## amorphous InGaZnO_x (In/Ga/Zn molar ratio 3/2/1), O atom (bonded to 3 Ga; 2.18 Å from the defect) at an O vacancy (charge +2; the missing O was bonded to 2 In and 2 Ga; nearest metals In at 2.2 Å, Ga at 2.2 Å, Ga at 2.3 Å, In at 2.4 Å and In at 3.0 Å)
r2SCAN results
remark: not checked against measurements; a learned potential made the glass; includes a lasting rearrangement of the glass; without the cell's charged background, about 0.2 eV higher per unit of positive charge; with the core hole its sign may differ
initial-state oxygen 1s core-electron binding energy minus its mean value in the film without defects: 0.80 eV
initial-state contribution to the O 1s binding energy shift, referenced to the same atom with no defect present: 0.59 eV

## amorphous InGaZnO_x (In/Ga/Zn molar ratio 1/3/6), O atom (bonded to 1 In, 1 Ga and 1 Zn; to 1 In, 1 Ga and 2 Zn without the defect; 3.04 Å from the defect) at an O vacancy holding two H (charge +2; as one H on metal and a hydroxyl; the missing O was bonded to 1 In, 1 Ga and 1 Zn; nearest metals Ga at 2.1 Å, Zn at 2.5 Å, In at 2.7 Å, Zn at 3.3 Å and Ga at 3.5 Å)
r2SCAN results
remark: not checked against measurements; a learned potential made the glass; without the cell's charged background, about 0.2 eV higher per unit of positive charge; with the core hole its sign may differ
initial-state oxygen 1s core-electron binding energy minus its mean value in the film without defects: 0.30 eV
initial-state contribution to the O 1s binding energy shift, referenced to the same atom with no defect present: 0.29 eV

## monoclinic HfO2 [P21/c], S on O's site next to interstitial F, charge +1, on the O site with 3 Hf at 2.04 to 2.14 Å, atom: S with 1 O at 1.72 Å and 5 Hf at 2.39 to 3.10 Å, part of the defect
PBEsol ΔSCF on r2SCAN geometries results
remark: such values missed their lab check, which had only other elements
S 2p core-level binding energy shift relative to substitutional S on the O site in charge state 0: 2.15 eV

## c-BN, Sn_B center, charge +1, no free-carrier scattering, 1e20 defects/cm³
PBEsol (partly with r2SCAN force constants) + T-matrix and Boltzmann transport results
remark: the same calculation in r2SCAN missed its lab check on dopants that give free carriers; from a small supercell, whose images affect the defect strongly
lattice thermal conductivity at room temperature with defect scattering from the mass difference only: 336 W/(m·K)

## the gas-phase dissociative ionization e⁻ + GaMe → Ga⁺ + CH3 + 2 e⁻
B2GP-PLYP-D3(BJ)//ωB97X-D3(BJ) results
remark: not checked against measurements
thermochemical threshold at 0 K: 8.58 eV

## W [Im-3m], (6 5 -1)-oriented surface, unreconstructed, vicinal to (110)
r2SCAN+rVV10 on rescaled PBEsol geometries results
remark: not checked against measurements
specific surface energy: 4.06 J/m^2

## Br atom loss from gas-phase ZrBr3⁻ to give ZrBr2⁻
ωB97M-V//ωB97X-D3(BJ) results
remark: not checked against measurements; a ground state's spin is unsure
energy of dissociation at 0 K: 4.39 eV

## amorphous InGaZnO4 (a-InGaZnO4), Ga atom (bonded to 4 O; 2.98 Å from the defect) at interstitial H (charge -1; as a hydroxyl; nearest metals Zn at 2.5 Å, Ga at 2.6 Å, Ga at 2.6 Å, Zn at 2.7 Å and In at 3.0 Å)
LAK on r2SCAN geometries results
remark: such values missed their lab check; a learned potential made the glass; it may ionize in a larger cell; metals trap two of the electrons, and in HSE06 such forms are almost never as stable as charge +1; includes a lasting rearrangement of the glass
nuclear quadrupole coupling constant C_Q of ⁷¹Ga: 18.8 MHz

## amorphous SiO2 surface with an OH density of 4.1 nm⁻², reaction O-H* + Ru(EtCp)(dmpd) → O-Ru(EtCp)* + Hdmpd (Ru(EtCp)(dmpd) = (2,4-dimethylpentadienyl)(ethylcyclopentadienyl)ruthenium) at a full inhibitor layer of bis(dimethylamino)dimethylsilane (bound by SiMe2(NMe2)2 + H* → SiC4H12N* + C2H7N; 2.1 per nm²), 1.45 nm² cell
r2SCAN+rVV10 results
remark: not checked against measurements; one patch of a glass that a learned potential made; the slab has a lower form
transition-state energy relative to the separated reactants: 0.43 eV
activation barrier from the adsorbed state: 1.24 eV
transition-state energy difference between the inhibited and uninhibited surfaces (inhibited − uninhibited, each at its best site): 0.99 eV
ΔE_rxn (separated reactants → adsorbed products): 0.14 eV
energy of the separated products relative to the separated reactants: 1.71 eV

## amorphous In-Ga-Zn oxide (In:Ga:Zn = 2:2:1), Ga atom (bonded to 5 O; 3.88 Å from the defect) at interstitial H (charge -1; as H on metal; nearest metals Zn at 1.8 Å, In at 1.8 Å, Ga at 2.5 Å, Ga at 3.1 Å and In at 3.2 Å)
LAK on r2SCAN geometries results
remark: such values missed their lab check; a learned potential made the glass; usually not the lowest form at this charge
nuclear quadrupole coupling constant C_Q of ⁷¹Ga: 16.1 MHz

## gaseous InMeCl⁻, singlet, anion of: chloro(methyl)indium
ωB97X-D3(BJ) results
In partial atomic charge (Hirshfeld): -0.07 e
Hirshfeld charge on the CH₃ ligand: -0.41 e
Cl partial atomic charge (Hirshfeld): -0.53 e

## gas-phase dissociative ionization e⁻ + HMe-amd → CH3NHC(CH3)NCH2 + H⁺ + 2 e⁻, parent molecule: N,N'-dimethylacetamidine
ωB97M-V//ωB97X-D3(BJ) results
thermochemical threshold at 0 K: 17.11 eV

## polar Pca2₁ phase of Hf0.5Zr0.5O2 with 6.25 cat.% Gd and 6.25 cat.% Ta, stress-free, one quasi-random Hf14Zr14Gd2Ta2O64 cell, single domain, axis 1 the long one and 3 along the polarization as counted from fluorite
LDA results
remark: not checked against measurements
stiffness tensor element c11: 403 GPa
stiffness tensor element c22: 399 GPa
stiffness tensor element c33: 376 GPa
stiffness tensor element c23: 136 GPa
stiffness tensor element c13: 131 GPa
stiffness tensor element c12: 166 GPa

## S vacancy with added 2 F near the interface of amorphous SiO2 on monolayer MoS2, 1.5 Å into the monolayer MoS2 from interface 1
HISS results
remark: one site in one model; a nearby site is lower; a lower state of another sort isn't counted; the defect moves or rebonds away from this site; includes a wider rearrangement of the stack; the same calculation in HSE06 missed its lab check
ε(0/-1) − E_VBM (monolayer MoS2): 0.69 eV

## SiFCH3* → SiCH3* + F* on Ru(0001)
RPBE//rev-vdW-DF2 results
remark: not checked against measurements
reaction energy for separately adsorbed reactants and products: 0.57 eV

## aqueous [Fe(C2H2N3)(H2O)5]⁺, octahedral, quintet, ligand bound by 1 ring N; ligand, in any protonation state: 1,2,4-triazole
B3LYP-D4/C-PCM with 12 explicit outer waters results
dav(Fe–N_ring): 2.114 Å
average Fe–Ow bond distance: 2.196 Å
number of H-bonds donated by the solute to the outer waters: 9
number of solute–outer water hydrogen bonds with the solute as acceptor: 7

## amorphous InGaZnO_x (In/Ga/Zn molar ratio 1/2/1), O atom (bonded to 3 Ga; 1.70 Å from the defect) at interstitial H (charge -1; as a hydroxyl; nearest metals Ga at 2.5 Å, Ga at 2.6 Å, Ga at 2.6 Å, Ga at 2.6 Å and In at 2.6 Å)
r2SCAN results
remark: not checked against measurements; a learned potential made the glass; metals trap two of the electrons, and in HSE06 such forms are almost never as stable as charge +1; without the cell's charged background, about 0.2 eV higher per unit of positive charge; with the core hole its sign may differ
initial-state oxygen 1s core-electron binding energy minus its mean value in the film without defects: -0.13 eV
initial-state contribution to the O 1s binding energy shift, referenced to the same atom with no defect present: 0.17 eV

## Si, Ca_i center, charge +1, spin 1/2, about C3v symmetry, nucleus: Si with 4 Si at 2.35 to 2.36 Å, 4.56 Å from the atom with the most spin, mean of 3 alike
HSE06 results
remark: probably depends on the cell's size
net unpaired spin inside the atomic Voronoi polyhedron: 0.006 electrons
local s-channel spin population (PAW-sphere projection): 0.003 electrons

## gaseous GaBr3(OMe2), name: tribromo(dimethyl ether)gallium
r2SCAN-D4//ωB97X-D3(BJ) results
remark: not checked against measurements
vertical ionization energy: 9.43 eV
adiabatic ionisation potential (AIP): 9.25 eV
adiabatic electron affinity for forming the anion as weakly bound fragments: 1.41 eV
VDE of the anion (dissociated into weakly bound fragments): 3.40 eV

## monoclinic (P21/c) ZrO2 with Al on 6.25% of the cation sites, Ce on 3.12% of the cation sites and compensating vacancies on 1.56% of the O sites, stress-free, one quasi-random Zr29Al2CeO63 cell
LDA results
remark: not checked against measurements
mean optical dielectric constant: 5.28

## monoclinic ZrO2 [P21/c], Cu on Zr's site, in its lowest form at each charge
HSE06 results
remark: the supercell may bias an open shell's anisotropy; not checked against measurements
algebraically smallest eigenvalue of Pij, the elastic dipole tensor, in the -2 charge state with EF at the valence-band edge (positive if the crystal expands): -3.1 eV
P2 (principal elastic dipole components ordered P1 ≤ P2 ≤ P3, positive = expansive), q = -2, EF = E_VBM: 3.6 eV
maximum principal elastic dipole, charge -2, EF − E_VBM = 0 (positive for expansion): 7.5 eV

## Cu [Fm-3m], cleavage through a sheet of Pd on Cu sites in the (111) plane, 4.52 Pd per nm² or 1 per 4 primitive cells of the plane, neutral cell, cut between atomic planes 2.06 Å apart
RPBE on rescaled r2SCAN geometries results
remark: not checked against measurements
change in rigid work of separation per Pd atom relative to the pure crystal: -0.07 eV
critical stress σc for rigid cleavage, estimated at the r²SCAN peak-stress opening: 17.4 GPa
relative change in cohesive strength vs. the pure crystal (estimated at the r2SCAN peak-stress separation): 0.4 %

## the reaction MoONCl* → MoOCl* + N* on Mo/N-terminated β-Mo2N(001)
RPBE//rev-vdW-DF2 results
energy barrier for the surface reaction from the adsorbed initial state: 1.26 eV

## Mo(cyclo[C(CHCH3)CHCHCHCHCH])(PhEt) adsorbed on Mo(110) precovered with 4.6 CN per nm², 1.75 nm² cell, PhEt: ethylbenzene
rev-vdW-DF2 results
remark: this method missed its lab check on clean surfaces
formation energy relative to Mo(s), CH4(g) and H2(g): 14.55 eV

## adsorbed CH3CH2C(O)CHCCC on Ir(211)
RPBE//rev-vdW-DF2 results
remark: the same calculation in rev-vdW-DF2 missed its lab check
ΔE_form with CH4, H2O and H2 gases as the energy reference: 8.81 eV

## AlN, aluminum monovacancy (V_Al), charge -3, no free-carrier scattering, 1e20 defects/cm³, 300 K, relaxation-time approximation
HSE06 (partly with r2SCAN force constants) + T-matrix and Boltzmann transport results
remark: the same calculation in r2SCAN missed its lab check on dopants that give free carriers; the defect's scattering is probably a little low; a lower structure may have been missed; this charge state may not be the stable one
50% accumulation frequency of the lattice thermal conductivity: 3.1 THz
Λph at 50% cumulative κph: 430 nm

## V2IrB2 [Pnnm], r2SCAN structure, axes c < a < b
LAK + Boltzmann transport with a constant mean free path results
remark: the same calculation in r2SCAN missed its lab check; a component's sign depends on the scattering that is assumed; so anisotropic that a polycrystal's value can lie far from the mean
normal Hall coefficient at 295 K (low field along a, negative for n-type conduction): -2.55 ×10⁻¹⁰ m³/C
weak-field ordinary Hall coefficient at 295 K with the magnetic field along the b axis: 0.243 ×10⁻¹⁰ m³/C
low-field ordinary Hall coefficient RH at 295 K for B ∥ c: 0.184 ×10⁻¹⁰ m³/C
ordinary Hall effect (OHE) coefficient averaged over orientations at 295 K (weak field, negative for electrons): -0.709 ×10⁻¹⁰ m³/C

## β-Si3N4 [P6_3/m], C_N center, 2c (on the threefold axis) N site, charge -1, no free-carrier scattering, averaged over directions
r2SCAN + T-matrix and Boltzmann transport results
remark: this method missed its lab check on dopants that give free carriers; the defect's scattering is probably a little low; the change in the bonds probably reaches beyond the atoms calculated; this method makes the pure crystal's conductivity far too high; a defect's relative effect may be much too large
defect density threshold for 10% suppression of κph at room temperature: 8.1e+19 per cm³

## dissociation of IF4 into IF3 and F in the gas phase
ωB97M-V//ωB97X-D3(BJ) results
remark: not checked against measurements
bond dissociation energy D_0: 1.82 eV

## amorphous InGaZnO_x (In/Ga/Zn molar ratio 2/1/2), Zn atom (bonded to 5 O; to 6 O without the defect; 2.81 Å from the defect) at interstitial H (charge +1; as a hydroxyl; nearest metals In at 2.5 Å, In at 2.7 Å, In at 2.8 Å, Zn at 2.8 Å and In at 2.9 Å)
HSE06 on r2SCAN geometries results
remark: such values missed their lab check; a learned potential made the glass; includes a lasting rearrangement of the glass
electric quadrupole interaction constant C_Q(⁶⁷Zn): -32.2 MHz

## pair of neutral Co and Os atoms in vacuum, lowest electronic state found, classical scattering by the repulsive part of the potential, Os striking Co at rest, by laboratory energy
scalar-relativistic r2SCAN results
remark: not checked against measurements
Sn at 423 eV: 606 eV Å²
Sn at 1268 eV: 1210 eV Å²
Sn at 4228 eV: 2390 eV Å²
Sn at 12684 eV: 4040 eV Å²

## pair of neutral O and Mn atoms in vacuum, lowest electronic state found, relative to the separate atoms
scalar-relativistic PBE0 results
remark: not checked against measurements
two-body interaction energy at 0.9 Å separation: 35.38 eV
two-body interaction energy at 1 Å separation: 19.65 eV
two-body interaction energy at 1.1 Å separation: 10.04 eV
two-body interaction energy at 1.2 Å separation: 3.689 eV
two-body interaction energy at 1.3 Å separation: -0.391 eV
two-body interaction energy at 1.4 Å separation: -2.632 eV